With PBEsol, we obtain for an In-for-Cd substitution (In(Cd)) in Yb2CdS4 (I41/amd) (1 in every 4 substituted) a substitution energy of -0.9 eV.